{"formula": "tetragonal Pb2TiSnO6", "sg": "No. 87", "case": "under 8 GPa", "xc": "DFT (PBEsol)", "a [Å]": 5.532, "unit cell dimension c [Å]": 7.983, "ρ_calc [g cm⁻³]": 9.203, "nearest-neighbor distance averaged over all atoms [Å]": 2.075}
{"formula": "rhombohedral SnC3Si", "sg": "No. 160", "case": "under 12 GPa", "xc": "DFT (LDA)", "mean atomic volume [Å³/atom]": 10.9}